Calculated properties

| formula | case | method | remark | log10 θ_eq of the intact molecule at 250 °C, neglecting reactions |
|---|---|---|---|---|
| a-SiO2 with a surface OH coverage of 4.1 per nm² | tricarbonyl(1,3-cyclohexadiene)ruthenium adsorbed on a full inhibitor layer of trimethoxy(propyl)silane (bound by Si(nPr)(OMe)3 + H* → SiC5H13O2* + CH4O; 2.8 per nm²), less one molecule per cell,, surface cell area 1.45 nm², p = 10 Pa | transition-state theory on optB88-vdW//r2SCAN+rVV10 | not checked against measurements; one patch of a glass that a learned potential made; the slab has a lower form; with estimated vibrations | -5.6 |